According to r2SCAN + T-matrix and Boltzmann transport, In on C's site in 4H-SiC (P63mc) (4H polytype, hexagonal (h) C site, charge +1, 2 unpaired electrons, no free-carrier scattering, averaged over directions) (remark: this method missed its lab check on dopants that give free carriers; the defect's scattering is probably a little low; leaves out scattering by the defect's spin or reorientation) has a threshold defect concentration (lowering the lattice thermal conductivity at 300 K by 10%) of 1.5e+18 cm⁻³ and a threshold defect concentration (lowering the lattice thermal conductivity at 300 K by 50%) of 2.5e+19 cm⁻³.